Computed values

- ordered Mg0.75Cd0.25Te (space group P-43m, #215), substitutional Al on the Cd site, an ordered alloy: HSE06 dNN(Al–Te) at q = +1 2.64 angstrom, aluminum displacement from the lattice site in the +1 charge state 0.01 angstrom